Simulation summary

AM05 run on YZnPO [P4/nmm] finished: volume = 16 A^3/atom
AM05 run on In2GaAs2Bi [Cm] (remark: doubtful: it includes the strain energy of another functional's geometry) finished: formation energy = -0.1 eV atom⁻¹